{"compound": "gaseous OBr2", "system": "name: oxygen dibromide", "method": "ωB97M-V//ωB97X-D3(BJ)", "Br(4p) character of the hole left by vertical ionisation [%]": 60, "O(2p) character of the hole left by vertical ionisation [%]": 40, "√⟨r²⟩ of the orbital emptied upon vertical ionization [Å]": 1.8}
{"compound": "gaseous HfCl3Br", "system": "name: bromotrichlorohafnium", "method": "ωB97M-V//ωB97X-D3(BJ)", "Br(4p) character of the hole left by vertical ionisation [%]": 79, "Cl(3p) character of the hole left by vertical ionisation [%]": 18, "√⟨r²⟩ of the orbital emptied upon vertical ionization [Å]": 1.9}
{"compound": "gaseous SnMe3Br", "system": "name: bromotrimethyltin", "method": "ωB97M-V//ωB97X-D3(BJ)", "Br(4p) character of the hole left by vertical ionisation [%]": 66, "C(2p) character of the hole left by vertical ionisation [%]": 27, "√⟨r²⟩ of the orbital emptied upon vertical ionization [Å]": 2.1}
{"compound": "gaseous SO2Br2", "system": "name: dibromodioxosulfur", "method": "ωB97M-V//ωB97X-D3(BJ)", "Br(4p) character of the hole left by vertical ionisation [%]": 98, "√⟨r²⟩ of the orbital emptied upon vertical ionization [Å]": 2.1}